Relaxed structures from a DFT study of these cases:
- C on N's site with added H near the interface of Si3N4 on the polar faces of GaN
- C on N's site near the interface of Si3N4 on the polar faces of GaN

They can include metastable forms and reference structures, such as a clean host or a free molecule. Learned potentials proposed many of the starting structures, and made any amorphous part.

A periodic cell (CGa75H21N145Si50, charge +1), relaxed in r2SCAN:
292
Lattice="11.4786 0 0 -0.4415 11.4701 0 -0.2932 -0.2245 23.9293" pbc="T T T"
H 7.232 10.309 0.021
N 10.155 1.227 0.445
N 0.026 6.626 0.542
N 9.176 4.399 0.684
N 6.984 1.962 0.793
N 3.833 2.711 0.841
N 0.754 3.562 0.838
N 6.122 4.977 0.762
N 2.161 8.856 0.824
N 10.53 9.633 0.775
N 4.295 11.089 0.785
N 1.678 0.437 0.885
N 3.047 5.772 0.891
N 8.292 7.351 0.92
N 5.254 8.077 0.886
N 7.41 10.403 1.009
Ga 8.727 2.496 1.259
Ga 10.12 7.837 1.344
Ga 9.223 10.968 1.321
Ga 0.377 1.689 1.375
Ga 5.689 3.169 1.416
Ga 10.938 4.871 1.422
Ga 4.759 6.263 1.417
Ga 1.766 7.036 1.37
Ga 0.828 10.165 1.383
Ga 6.526 0.272 1.457
Ga 3.385 0.903 1.47
Ga 2.57 4.067 1.474
Ga 7.839 5.557 1.459
Ga 3.911 9.336 1.497
Ga 6.99 8.614 1.554
N 0.35 1.737 3.342
N 8.789 2.5 3.27
N 10.96 4.824 3.335
N 1.69 7.087 3.344
N 10.099 7.842 3.3
N 9.213 10.934 3.296
N 6.526 0.195 3.404
N 3.465 0.945 3.411
N 5.648 3.256 3.37
N 2.564 4.002 3.408
N 7.867 5.542 3.372
N 4.805 6.313 3.378
N 3.9 9.362 3.412
N 0.807 10.125 3.354
N 6.991 8.612 3.454
Ga 1.673 0.448 4.003
Ga 10.081 1.231 4
Ga 7.007 1.993 3.97
Ga 3.897 2.733 4.036
Ga 0.794 3.508 4.007
Ga 9.203 4.265 3.987
Ga 6.097 5.026 4.023
Ga 3.019 5.806 3.994
Ga -0.059 6.595 4.008
Ga 8.339 7.33 4.007
Ga 2.115 8.86 4.026
Ga 10.519 9.639 3.973
Ga 7.449 10.422 4.013
Ga 5.223 8.082 4.06
Ga 4.34 11.153 4.064
N 7.004 1.986 5.936
N 9.212 4.274 5.935
N 3.018 5.802 5.949
N -0.061 6.569 5.938
N 8.324 7.337 5.931
N 10.525 9.642 5.929
N 1.682 0.452 5.967
N 10.089 1.221 5.959
N 3.897 2.74 5.981
N 0.808 3.503 5.956
N 6.107 5.029 5.96
N 5.216 8.094 5.989
N 2.119 8.873 5.971
N 7.451 10.411 5.961
N 4.337 11.158 6.003
Ga 6.558 0.206 6.605
Ga 3.441 0.962 6.629
Ga 0.375 1.728 6.633
Ga 8.761 2.494 6.593
Ga 5.67 3.243 6.597
Ga 2.573 4.022 6.607
Ga 10.979 4.788 6.595
Ga 7.878 5.555 6.565
Ga 4.78 6.299 6.605
Ga 1.703 7.08 6.6
Ga 10.089 7.848 6.608
Ga 6.999 8.619 6.58
Ga 3.886 9.368 6.617
Ga 0.796 10.145 6.638
Ga 9.215 10.904 6.621
N 8.757 2.513 8.543
N 5.665 3.238 8.548
N 11.005 4.782 8.546
N 7.867 5.567 8.501
N 1.75 7.082 8.54
N 6.958 8.64 8.521
N 6.545 0.201 8.565
N 3.448 0.974 8.583
N 0.391 1.731 8.605
N 2.582 4.018 8.565
N 4.792 6.289 8.551
C 10.11 7.922 8.573
N 3.879 9.364 8.555
N 0.824 10.173 8.604
N 9.21 10.939 8.575
Ga 9.208 4.322 9.125
Ga -0.037 6.617 9.132
Ga 8.318 7.379 9.111
Ga 5.218 8.088 9.143
Ga 10.084 1.244 9.202
Ga 6.996 1.983 9.188
Ga 3.901 2.752 9.219
Ga 0.837 3.515 9.245
Ga 6.129 5.019 9.156
Ga 3.025 5.798 9.203
Ga 2.122 8.864 9.224
Ga 7.446 10.4 9.184
Ga 4.318 11.144 9.174
Ga 1.712 0.453 9.295
Ga 10.54 9.686 9.31
N 10.066 1.253 11.144
N 9.199 4.346 11.055
N 6.143 4.988 11.112
N -0.046 6.631 11.074
N 8.331 7.38 11.05
N 5.241 8.05 11.084
N 4.278 11.097 11.115
N 6.994 1.963 11.161
N 3.899 2.762 11.183
N 0.832 3.53 11.248
N 3.012 5.802 11.157
N 2.142 8.838 11.188
N 7.435 10.398 11.156
N 1.727 0.439 11.287
N 10.558 9.767 11.359
Ga 6.482 0.153 11.708
Ga 8.774 2.571 11.698
Ga 10.961 4.87 11.651
Ga 7.873 5.626 11.709
Ga 4.804 6.255 11.705
Ga 10.093 7.904 11.713
Ga 6.995 8.597 11.704
Ga 3.928 9.287 11.748
Ga 5.675 3.222 11.772
Ga 1.68 7.054 11.817
Ga 3.502 0.968 11.862
Ga 0.35 1.717 11.864
Ga 2.605 4.053 11.916
Ga 9.128 11.01 11.877
Ga 0.925 10.112 12.017
H 0.202 1.535 13.403
N 6.102 -0.033 13.54
H 3.838 1.142 13.458
N 8.933 2.953 13.556
N 10.787 5.199 13.589
N 8.078 5.782 13.634
N 5.015 6.096 13.61
N 9.995 7.812 13.624
N 6.978 8.288 13.601
N 2.961 4.271 13.817
N 1.409 7.112 13.751
N 4.056 8.673 13.752
N 9.02 -0.007 13.939
N 5.58 3.132 13.871
H -0.023 4.532 14.003
N 1.563 9.801 13.971
H 6.555 3.366 14.093
Si 9.145 4.571 14.085
Si 8.397 7.428 14.149
H 4.263 9.613 14.125
Si 5.494 7.613 14.201
Si -0.222 6.831 14.266
Si 4.581 4.639 14.368
Si 5.576 1.305 14.544
H 0.443 2.663 14.454
Si 2.387 8.331 14.485
H 9.32 10.964 14.482
Si 6.955 11.162 14.616
Si 8.82 1.709 14.71
N 0.543 3.4 15.16
N 7.236 1.362 15.269
Si 2.158 3.914 15.286
Si 0.885 10.585 15.26
N 1.511 0.795 15.504
N 10.661 10.633 15.685
N 9.195 4.33 15.755
N 4.643 0.45 15.897
N 10.084 1.832 15.912
N 3.344 2.742 15.859
N 5.691 7.638 15.913
N 8.468 7.857 15.859
N 6.582 10.165 15.93
N -0.388 6.786 16.02
N 4.716 4.82 16.099
Si 10.6 3.454 16.179
N 2.804 8.033 16.179
Si -0.117 0.796 16.281
Si 3.01 1.163 16.272
H 9.04 5.123 16.364
N 1.953 5.257 16.412
Si 7.035 8.581 16.446
Si 9.802 7.58 16.902
Si 4.377 7.917 16.911
N 1.282 10.02 16.904
Si 5.269 10.862 16.915
Si 4.54 3.331 16.986
H 6.413 2.039 17.06
Si 3.452 5.386 17.214
Si 0.491 5.749 17.161
Si -0.371 10.191 17.306
N 4.238 9.573 17.528
N 11.068 4.202 17.619
Si 2.502 9.159 17.613
N 5.683 2.333 17.717
H 6.809 6.034 17.84
N 2.584 1.343 17.922
N 10.3 8.906 17.949
N -0.149 0.311 18.008
N 9.396 6.428 18.095
N 4.066 6.689 18.111
N 6.848 0.108 18.176
N 3.493 3.987 18.2
N 7.079 8.756 18.159
H 2.003 0.615 18.311
N 0.602 6.739 18.598
H 8.738 2.129 18.656
Si 7.925 5.981 18.798
Si 2.667 2.715 18.94
Si 7.367 10.349 18.886
N 9.638 2.196 19.127
Si 10.057 3.875 19.058
Si 5.907 1.257 19.158
N 8.354 4.417 19.342
N 2.107 8.837 19.343
Si 10.356 0.675 19.423
Si 10.563 6.504 19.381
N 8.974 10.662 19.508
Si 6.501 8.115 19.726
Si 10.105 9.287 19.651
Si 4.278 6.268 19.836
N 4.973 -0.083 19.957
N 1.299 3.014 19.974
Si 1.604 7.256 19.951
N 3.816 2.283 20.116
N 10.933 4.967 20.081
N 5.425 4.89 20.168
N 2.565 5.847 20.277
N 7.496 6.85 20.252
N 9.895 7.761 20.327
N 4.892 7.913 20.281
N 6.637 9.744 20.324
N 6.396 2.464 20.365
Si 7.114 4.027 20.44
N 2.138 0.308 20.507
Si 1.129 4.642 20.619
N -0.031 9.876 20.605
Si 1.714 10.053 20.589
Si 3.771 0.725 20.799
Si 4.891 3.356 20.756
Si 4.778 9.723 20.813
N 10.982 0.923 21.139
Si 1.122 1.582 21.058
H -0.392 10.69 21.121
Si 8.69 7.361 21.479
H 0.163 8.222 21.529
N 0.702 7.356 21.567
N 3.132 9.867 21.684
Si 7.258 10.085 21.924
N 8.357 0.277 22.153
N 7.357 4.291 22.176
N 0.776 4.817 22.328
N 8.202 8.737 22.326
N 4.507 3.628 22.413
N 9.544 6.012 22.362
N 5.526 10.136 22.412
H 7.558 0.813 22.516
N 4.071 0.928 22.475
Si 9.796 1.249 22.504
N 1.664 2.278 22.549
N 10.116 3.025 22.52
H 5.485 6.11 22.561
Si -0.167 6.227 22.654
Si 8.962 4.385 22.841
Si 5.781 4.714 22.944
Si 0.369 3.339 23.046
Si 4.048 10.818 22.966
Si 3.425 2.394 23.051
H 1.928 8.627 23.731
H 10.159 9.393 23.683
H 7.942 7.282 23.839
H 4.998 7.91 23.796

A periodic cell (CGa75H21N145Si50, charge +2, net moment 1 μB), relaxed in r2SCAN:
292
Lattice="11.4786 0 0 -0.4415 11.4701 0 -0.2932 -0.2245 23.9293" pbc="T T T"
H 7.226 10.316 0.018
N 10.149 1.228 0.444
N 0.018 6.623 0.543
N 9.175 4.395 0.682
N 1.674 0.43 0.838
N 6.98 1.962 0.788
N 3.828 2.709 0.834
N 0.75 3.557 0.834
N 6.12 4.974 0.758
N 2.156 8.86 0.819
N 10.525 9.63 0.777
N 4.292 11.09 0.778
N 8.282 7.348 0.917
N 5.249 8.081 0.873
N 3.034 5.77 1.022
N 7.404 10.407 1.007
Ga 8.725 2.487 1.255
Ga 10.105 7.841 1.343
Ga 9.219 10.967 1.319
Ga 0.378 1.661 1.365
Ga 5.686 3.16 1.414
Ga 10.931 4.861 1.422
Ga 4.828 6.279 1.424
Ga 1.698 7.089 1.395
Ga 0.818 10.186 1.386
Ga 6.519 0.273 1.453
Ga 3.363 0.885 1.458
Ga 2.538 3.981 1.497
Ga 7.847 5.55 1.457
Ga 6.991 8.622 1.549
Ga 3.905 9.345 1.49
N 0.345 1.73 3.337
N 8.785 2.492 3.268
N 10.955 4.816 3.334
N 1.688 7.076 3.343
N 10.091 7.831 3.302
N 9.209 10.924 3.299
N 6.52 0.19 3.401
N 3.457 0.94 3.404
N 5.639 3.249 3.367
N 2.558 3.999 3.41
N 7.857 5.535 3.37
N 4.789 6.304 3.364
N 6.981 8.605 3.45
N 3.892 9.358 3.405
N 0.797 10.111 3.36
Ga 1.666 0.439 4
Ga 10.078 1.222 4
Ga 7.004 1.985 3.968
Ga 3.897 2.716 4.04
Ga 0.779 3.493 4.011
Ga 9.195 4.253 3.986
Ga 6.092 5.012 4.021
Ga 3.011 5.796 4.014
Ga -0.073 6.582 4.009
Ga 8.327 7.323 4.003
Ga 2.11 8.865 4.031
Ga 10.513 9.628 3.982
Ga 7.443 10.42 4.011
Ga 5.213 8.085 4.056
Ga 4.333 11.152 4.061
N 6.998 1.98 5.933
N 9.206 4.265 5.933
N -0.061 6.555 5.939
N 8.31 7.325 5.931
N 1.673 0.438 5.967
N 10.084 1.208 5.96
N 3.89 2.731 5.981
N 0.804 3.493 5.956
N 6.096 5.022 5.955
N 3.014 5.792 5.953
N 5.207 8.083 5.982
N 2.114 8.864 5.971
N 10.512 9.615 5.953
N 7.444 10.405 5.959
N 4.332 11.15 6
Ga 6.551 0.2 6.603
Ga 3.433 0.951 6.629
Ga 0.369 1.715 6.633
Ga 8.756 2.482 6.591
Ga 5.663 3.233 6.597
Ga 2.568 4.009 6.612
Ga 10.974 4.773 6.593
Ga 7.868 5.54 6.561
Ga 4.777 6.292 6.609
Ga 1.704 7.076 6.601
Ga 10.074 7.812 6.584
Ga 6.986 8.617 6.573
Ga 3.88 9.363 6.617
Ga 0.789 10.134 6.643
Ga 9.206 10.894 6.627
N 8.755 2.509 8.541
N 5.662 3.236 8.548
N 11.001 4.787 8.543
N 7.865 5.568 8.497
N 1.76 7.078 8.54
N 6.943 8.644 8.514
N 6.54 0.199 8.563
N 3.442 0.966 8.583
N 0.386 1.725 8.605
N 2.577 4.011 8.569
N 4.79 6.283 8.553
C 10.109 7.926 8.585
N 3.874 9.361 8.553
N 0.813 10.159 8.609
N 9.207 10.926 8.582
Ga 9.204 4.318 9.124
Ga -0.009 6.607 9.125
Ga 8.281 7.386 9.099
Ga 5.206 8.086 9.145
Ga 10.079 1.238 9.204
Ga 6.994 1.98 9.186
Ga 3.898 2.742 9.216
Ga 0.83 3.508 9.243
Ga 6.127 5.014 9.159
Ga 3.027 5.787 9.207
Ga 2.123 8.862 9.229
Ga 7.438 10.401 9.187
Ga 4.315 11.14 9.177
Ga 1.706 0.446 9.296
Ga 10.54 9.702 9.349
N 8.336 7.38 11.033
N 10.063 1.249 11.145
N 9.196 4.343 11.05
N 6.141 4.985 11.116
N -0.053 6.633 11.062
N 5.238 8.044 11.084
N 4.277 11.09 11.116
N 6.993 1.959 11.159
N 3.9 2.75 11.183
N 0.828 3.526 11.249
N 3.008 5.791 11.168
N 2.14 8.831 11.19
N 7.433 10.395 11.157
N 1.719 0.431 11.284
N 10.555 9.765 11.369
Ga 10.955 4.87 11.648
Ga 6.48 0.15 11.707
Ga 8.773 2.568 11.697
Ga 7.876 5.625 11.709
Ga 4.804 6.251 11.706
Ga 10.09 7.904 11.72
Ga 6.993 8.594 11.701
Ga 5.676 3.216 11.763
Ga 1.675 7.053 11.818
Ga 3.927 9.282 11.752
Ga 3.494 0.952 11.869
Ga 0.346 1.709 11.864
Ga 2.606 4.033 11.887
Ga 9.123 11.009 11.887
Ga 0.925 10.106 12.025
H 0.204 1.549 13.406
N 6.118 -0.021 13.543
H 3.788 1.124 13.451
N 8.93 2.951 13.555
N 10.779 5.198 13.584
N 8.066 5.775 13.634
N 4.994 6.099 13.616
N 9.996 7.81 13.625
N 6.979 8.279 13.593
N 2.991 4.242 13.845
N 1.417 7.087 13.755
N 4.054 8.672 13.752
N 9.037 -0.012 13.937
N 5.595 3.128 13.887
H -0.034 4.528 13.995
N 1.558 9.785 13.971
H 6.579 3.36 14.079
Si 9.136 4.571 14.084
Si 8.4 7.418 14.15
H 4.256 9.612 14.13
Si 5.492 7.619 14.203
Si -0.226 6.827 14.267
Si 4.632 4.641 14.393
H 0.452 2.679 14.458
Si 2.386 8.32 14.494
H 9.338 10.961 14.483
Si 5.626 1.308 14.561
Si 6.974 11.155 14.616
Si 8.84 1.706 14.709
N 0.539 3.42 15.162
N 7.264 1.357 15.281
Si 2.133 3.95 15.326
Si 0.891 10.585 15.256
N 1.524 0.8 15.491
N 10.669 10.643 15.683
N 9.191 4.333 15.755
N 4.657 0.483 15.89
N 10.099 1.84 15.91
N 3.325 2.782 15.865
N 5.694 7.641 15.912
N 8.469 7.856 15.858
N 6.587 10.165 15.928
N -0.388 6.789 16.019
N 4.742 4.831 16.113
Si 3.024 1.169 16.25
Si 10.596 3.467 16.187
N 2.807 8.032 16.183
Si -0.106 0.802 16.28
H 9.028 5.126 16.362
N 1.959 5.284 16.422
Si 7.04 8.58 16.448
Si 9.803 7.585 16.904
Si 4.381 7.936 16.91
N 1.289 10.029 16.899
Si 5.278 10.869 16.917
Si 4.569 3.35 17.003
H 6.435 2.053 17.066
Si 3.463 5.407 17.221
Si 0.488 5.766 17.17
Si -0.363 10.196 17.305
N 4.245 9.588 17.523
N 11.076 4.214 17.623
Si 2.51 9.169 17.609
N 5.704 2.349 17.721
H 6.817 6.036 17.841
N 2.599 1.363 17.902
N 10.305 8.913 17.947
N -0.133 0.319 18.006
N 9.403 6.433 18.098
N 4.081 6.703 18.115
N 6.859 0.117 18.173
N 3.499 3.993 18.19
N 7.086 8.761 18.159
H 1.969 0.652 18.254
N 0.605 6.749 18.603
H 8.749 2.14 18.653
Si 7.931 5.987 18.8
Si 2.671 2.722 18.94
Si 7.376 10.355 18.884
N 9.649 2.203 19.123
Si 10.068 3.883 19.066
Si 5.922 1.261 19.162
N 8.363 4.423 19.346
N 2.114 8.847 19.34
Si 10.364 0.681 19.421
Si 10.567 6.512 19.387
N 8.983 10.669 19.504
Si 6.508 8.122 19.727
Si 10.113 9.293 19.651
Si 4.288 6.283 19.84
Si 1.61 7.269 19.949
N 4.983 -0.073 19.954
N 1.303 3.025 19.966
N 3.82 2.293 20.112
N 10.94 4.975 20.094
N 5.428 4.897 20.171
N 2.573 5.857 20.277
N 7.5 6.854 20.254
N 9.901 7.769 20.332
N 4.9 7.922 20.286
N 6.644 9.752 20.322
N 6.4 2.469 20.373
Si 7.12 4.03 20.438
N 2.145 0.32 20.492
Si 1.139 4.653 20.618
N -0.023 9.884 20.603
Si 1.719 10.064 20.581
Si 3.777 0.732 20.791
Si 4.896 3.362 20.757
Si 4.785 9.732 20.809
N 10.989 0.932 21.136
Si 1.129 1.589 21.051
H -0.385 10.694 21.124
Si 8.691 7.37 21.477
H 0.175 8.234 21.533
N 0.711 7.365 21.574
N 3.136 9.877 21.678
Si 7.262 10.091 21.922
N 8.361 0.283 22.146
N 7.362 4.295 22.177
N 0.801 4.832 22.345
N 8.202 8.74 22.332
N 4.499 3.642 22.416
N 9.547 6.018 22.366
N 5.529 10.141 22.411
H 7.561 0.822 22.5
N 4.08 0.936 22.468
Si 9.802 1.251 22.498
N 1.672 2.293 22.537
N 10.126 3.032 22.52
H 5.487 6.115 22.567
Si -0.169 6.235 22.644
Si 8.968 4.389 22.838
Si 5.789 4.714 22.933
Si 3.421 2.393 23.039
Si 0.374 3.342 23.038
Si 4.049 10.823 22.957
H 1.911 8.638 23.725
H 10.155 9.393 23.685
H 7.936 7.281 23.835
H 5.004 7.922 23.783

A periodic cell (CGa75H21N145Si50, charge +3), relaxed in r2SCAN:
292
Lattice="11.4786 0 0 -0.4415 11.4701 0 -0.2932 -0.2245 23.9293" pbc="T T T"
H 7.234 10.302 0.022
N 10.155 1.225 0.444
N 0.024 6.625 0.542
N 9.175 4.396 0.684
N 6.983 1.961 0.803
N 3.832 2.71 0.841
N 0.752 3.561 0.839
N 6.12 4.976 0.76
N 2.162 8.855 0.822
N 10.53 9.632 0.774
N 4.293 11.089 0.785
N 1.678 0.44 0.905
N 3.044 5.77 0.915
N 8.291 7.348 0.921
N 5.254 8.077 0.885
N 7.41 10.401 1.01
Ga 8.731 2.495 1.262
Ga 10.116 7.837 1.345
Ga 9.222 10.965 1.323
Ga 0.368 1.693 1.382
Ga 5.686 3.172 1.419
Ga 10.936 4.87 1.424
Ga 4.768 6.267 1.417
Ga 1.757 7.042 1.374
Ga 0.825 10.157 1.381
Ga 6.526 0.264 1.459
Ga 3.394 0.904 1.476
Ga 2.565 4.055 1.479
Ga 7.839 5.554 1.46
Ga 3.912 9.335 1.498
Ga 6.99 8.612 1.557
N 0.349 1.735 3.345
N 8.788 2.497 3.269
N 10.959 4.823 3.336
N 1.69 7.086 3.345
N 10.1 7.841 3.301
N 9.213 10.932 3.298
N 6.527 0.194 3.405
N 3.464 0.944 3.413
N 5.648 3.254 3.37
N 2.563 4.001 3.411
N 7.866 5.54 3.373
N 4.803 6.311 3.377
N 3.901 9.362 3.412
N 0.807 10.127 3.353
N 6.992 8.61 3.457
Ga 1.673 0.448 4.007
Ga 10.08 1.228 4.001
Ga 7.007 1.991 3.971
Ga 3.898 2.732 4.038
Ga 0.792 3.507 4.008
Ga 9.201 4.262 3.986
Ga 6.097 5.025 4.022
Ga 3.019 5.805 3.995
Ga -0.061 6.593 4.005
Ga 8.339 7.327 4.005
Ga 2.119 8.862 4.025
Ga 10.518 9.637 3.971
Ga 7.449 10.42 4.013
Ga 5.223 8.082 4.059
Ga 4.341 11.152 4.065
N 7.003 1.985 5.936
N 9.211 4.271 5.935
N 3.018 5.802 5.95
N -0.06 6.568 5.938
N 8.326 7.335 5.933
N 10.528 9.64 5.934
N 1.682 0.452 5.97
N 10.09 1.219 5.959
N 3.896 2.741 5.983
N 0.808 3.503 5.957
N 6.105 5.029 5.959
N 5.217 8.093 5.989
N 2.12 8.875 5.971
N 7.452 10.41 5.962
N 4.338 11.159 6.004
Ga 6.559 0.205 6.603
Ga 3.442 0.963 6.629
Ga 0.375 1.728 6.633
Ga 8.76 2.49 6.591
Ga 5.67 3.242 6.596
Ga 2.573 4.022 6.606
Ga 10.977 4.785 6.589
Ga 7.876 5.552 6.561
Ga 4.78 6.299 6.603
Ga 1.705 7.082 6.594
Ga 10.092 7.842 6.597
Ga 7 8.618 6.575
Ga 3.889 9.369 6.613
Ga 0.799 10.147 6.639
Ga 9.215 10.902 6.618
N 8.759 2.507 8.543
N 5.664 3.238 8.548
N 11 4.789 8.543
N 7.865 5.564 8.499
N 1.745 7.088 8.538
N 6.966 8.637 8.519
N 6.548 0.198 8.564
N 3.449 0.976 8.585
N 0.391 1.733 8.606
N 2.58 4.021 8.566
N 4.79 6.29 8.55
C 10.104 7.932 8.57
N 3.884 9.364 8.553
N 0.827 10.176 8.607
N 9.215 10.929 8.574
Ga 9.205 4.315 9.124
Ga -0.023 6.605 9.134
Ga 8.312 7.368 9.115
Ga 5.22 8.087 9.142
Ga 10.088 1.241 9.205
Ga 6.996 1.981 9.188
Ga 3.902 2.753 9.22
Ga 0.838 3.514 9.247
Ga 6.125 5.016 9.156
Ga 3.027 5.795 9.203
Ga 2.131 8.869 9.226
Ga 7.449 10.398 9.184
Ga 4.321 11.145 9.173
Ga 1.717 0.459 9.3
Ga 10.555 9.695 9.324
N 8.33 7.38 11.05
N 10.067 1.253 11.145
N 9.196 4.346 11.053
N 6.14 4.99 11.112
N -0.052 6.637 11.068
N 5.241 8.052 11.083
N 4.278 11.099 11.115
N 6.994 1.963 11.16
N 3.899 2.764 11.186
N 0.83 3.534 11.249
N 3.008 5.803 11.158
N 2.143 8.839 11.189
N 7.438 10.398 11.155
N 1.729 0.443 11.293
N 10.56 9.768 11.361
Ga 10.955 4.87 11.649
Ga 6.485 0.153 11.7
Ga 8.773 2.57 11.697
Ga 7.871 5.625 11.707
Ga 4.804 6.259 11.702
Ga 10.088 7.909 11.714
Ga 6.993 8.601 11.704
Ga 3.93 9.289 11.747
Ga 5.678 3.224 11.77
Ga 1.679 7.06 11.813
Ga 3.506 0.969 11.861
Ga 0.348 1.719 11.868
Ga 2.603 4.052 11.912
Ga 9.127 11.013 11.881
Ga 0.926 10.115 12.017
H 0.201 1.543 13.408
N 6.108 -0.037 13.534
H 3.868 1.152 13.464
N 8.93 2.954 13.555
N 10.784 5.2 13.586
N 8.078 5.786 13.632
N 5.014 6.097 13.61
N 9.994 7.808 13.623
N 6.977 8.291 13.601
N 2.967 4.27 13.827
N 1.411 7.107 13.75
N 4.056 8.674 13.752
N 9.024 -0.009 13.936
N 5.583 3.134 13.875
H -0.027 4.53 13.997
N 1.559 9.795 13.969
H 6.56 3.364 14.095
Si 9.142 4.571 14.085
H 4.262 9.614 14.127
Si 8.395 7.431 14.152
Si 5.493 7.617 14.202
Si -0.224 6.826 14.269
Si 4.595 4.639 14.372
Si 5.573 1.302 14.529
H 0.44 2.67 14.456
Si 2.389 8.332 14.483
H 9.325 10.964 14.481
Si 6.96 11.157 14.612
Si 8.822 1.707 14.705
N 0.537 3.408 15.162
N 7.234 1.357 15.259
Si 2.145 3.929 15.296
Si 0.879 10.582 15.257
N 1.51 0.794 15.5
N 10.657 10.635 15.683
N 9.191 4.335 15.756
N 4.641 0.46 15.891
N 10.08 1.834 15.913
N 3.327 2.757 15.87
N 5.692 7.636 15.915
N 8.468 7.858 15.861
N 6.578 10.163 15.927
N -0.388 6.786 16.021
N 4.723 4.822 16.102
Si 10.593 3.457 16.182
N 2.807 8.033 16.178
Si -0.122 0.798 16.278
Si 3.009 1.162 16.261
H 9.03 5.128 16.363
N 1.954 5.266 16.42
Si 7.036 8.58 16.447
Si 9.802 7.581 16.904
Si 4.38 7.917 16.913
N 1.278 10.017 16.899
Si 5.269 10.867 16.909
Si 4.55 3.335 16.987
H 6.42 2.039 17.06
Si 3.456 5.391 17.216
Si 0.486 5.75 17.163
Si -0.374 10.192 17.303
N 4.232 9.578 17.518
N 11.067 4.204 17.623
Si 2.498 9.161 17.611
N 5.683 2.327 17.713
H 6.809 6.033 17.843
N 2.584 1.341 17.916
N -0.146 0.312 18.007
N 10.299 8.907 17.95
N 9.4 6.434 18.103
N 4.068 6.692 18.114
N 6.842 0.106 18.173
N 3.499 3.985 18.198
N 7.079 8.757 18.159
H 1.953 0.635 18.274
N 0.602 6.738 18.602
H 8.74 2.131 18.656
Si 7.927 5.978 18.798
Si 2.67 2.709 18.94
Si 7.366 10.351 18.885
N 9.639 2.196 19.128
Si 10.059 3.873 19.061
Si 5.901 1.253 19.158
N 8.36 4.419 19.347
N 2.107 8.837 19.341
Si 10.357 0.678 19.424
Si 10.567 6.504 19.387
N 8.973 10.666 19.505
Si 10.101 9.297 19.645
Si 6.504 8.122 19.725
Si 4.283 6.27 19.837
Si 1.608 7.257 19.946
N 4.974 -0.092 19.956
N 1.311 3.014 19.98
N 3.832 2.273 20.099
N 10.944 4.966 20.084
N 5.43 4.889 20.161
N 2.569 5.848 20.278
N 7.507 6.859 20.254
N 9.889 7.766 20.331
N 4.897 7.913 20.282
N 6.64 9.747 20.326
N 6.399 2.462 20.359
Si 7.122 4.021 20.442
N 2.137 0.307 20.499
Si 1.143 4.642 20.625
N -0.034 9.872 20.609
Si 1.714 10.051 20.587
Si 3.771 0.719 20.795
Si 4.894 3.355 20.754
Si 4.78 9.721 20.815
N 10.982 0.92 21.139
Si 1.121 1.576 21.059
H -0.4 10.678 21.136
Si 8.687 7.361 21.496
H 0.164 8.228 21.529
N 0.684 7.351 21.552
N 3.129 9.865 21.683
Si 7.256 10.09 21.927
N 8.354 0.281 22.15
N 7.355 4.289 22.176
N 0.781 4.816 22.332
N 8.201 8.74 22.332
N 4.503 3.626 22.408
N 9.545 6.008 22.361
N 5.524 10.136 22.411
H 7.553 0.821 22.5
N 4.071 0.927 22.471
Si 9.795 1.248 22.506
N 10.117 3.024 22.516
N 1.663 2.27 22.552
H 5.479 6.108 22.555
Si -0.17 6.222 22.66
Si 8.96 4.381 22.843
Si 5.778 4.714 22.944
Si 0.367 3.335 23.048
Si 4.048 10.817 22.968
Si 3.426 2.392 23.051
H 1.93 8.627 23.729
H 10.157 9.391 23.683
H 7.936 7.278 23.841
H 5.001 7.911 23.794
